First-principles data

Calculations on the (108) surface of Fe8Co7Ni (P4/mmm) with r²SCAN yield a work function of 4.89 eV. Calculations on trigonal Pd2AuBe3 (P-3m1) with r²SCAN yield a formation energy of -0.41 eV per atom.